DFT results

With r²SCAN, we obtain for PdNiLaGe₂ (P4/nmm) an absorption cross section per unit volume of a small sphere in water from 400 to 700 nm of 21 μm²/μm³ and an absorption cross section per unit volume of a small sphere in water from 700 to 1350 nm of 7.0 μm²/μm³.
With r²SCAN, we obtain for Pd₂Zr₄N (Fd-3m) an absorption cross section per unit volume of a small sphere in water from 400 to 700 nm of 15 μm²/μm³ and an absorption cross section per unit volume of a small sphere in water from 700 to 1350 nm of 5.5 μm²/μm³.
With r²SCAN, we obtain for UPH (P-6m2) an absorption cross section per unit volume of a small sphere in water from 400 to 700 nm of 9.3 μm²/μm³ and an absorption cross section per unit volume of a small sphere in water from 700 to 1350 nm of 3.0 μm²/μm³.
With r²SCAN, we obtain for SrAu4Al2 (I4/mmm) an absorption cross section per unit volume of a small sphere in water from 400 to 700 nm of 17 μm²/μm³ and an absorption cross section per unit volume of a small sphere in water from 700 to 1350 nm of 4.4 μm²/μm³.
With r²SCAN, we obtain for Ba3CaZn8 (P3m1) an absorption cross section per unit volume of a small sphere in water from 400 to 700 nm of 17 μm²/μm³ and an absorption cross section per unit volume of a small sphere in water from 700 to 1350 nm of 4.9 μm²/μm³.
Calculations on Ba2SiS (Cmcm) with r2SCAN+rVV10 yield an absorption cross section per unit volume of a small sphere in water from 400 to 700 nm of 13 μm²/μm³ and an absorption cross section per unit volume of a small sphere in water from 700 to 1350 nm of 5.9 μm²/μm³.
With r²SCAN, we obtain for ZnRuCoTi (P4mm) an absorption cross section per unit volume of a small sphere in water from 400 to 700 nm of 8.6 μm²/μm³ and an absorption cross section per unit volume of a small sphere in water from 700 to 1350 nm of 4.2 μm²/μm³.
With r²SCAN, we obtain for Zn₅NiSc (P4/mmm) an absorption cross section per unit volume of a small sphere in water from 400 to 700 nm of 20 μm²/μm³ and an absorption cross section per unit volume of a small sphere in water from 700 to 1350 nm of 4.6 μm²/μm³.
With r2SCAN+rVV10, we obtain for AlAuBa₂ (R3m) an absorption cross section per unit volume of a small sphere in water from 400 to 700 nm of 46 μm²/μm³ and an absorption cross section per unit volume of a small sphere in water from 700 to 1350 nm of 7.0 μm²/μm³.
Calculations on AlCoV (Cmcm) with r²SCAN yield an absorption cross section per unit volume of a small sphere in water from 400 to 700 nm of 13 μm²/μm³ and an absorption cross section per unit volume of a small sphere in water from 700 to 1350 nm of 3.8 μm²/μm³.
Calculations on MoNb₄Ta₅ (P4/mmm) with r²SCAN yield an absorption cross section per unit volume of a small sphere in water from 400 to 700 nm of 15 μm²/μm³ and an absorption cross section per unit volume of a small sphere in water from 700 to 1350 nm of 4.9 μm²/μm³.
With r²SCAN, we obtain for Au₃Yb (Pmmn) an absorption cross section per unit volume of a small sphere in water from 400 to 700 nm of 29 μm²/μm³ and an absorption cross section per unit volume of a small sphere in water from 700 to 1350 nm of 4.0 μm²/μm³.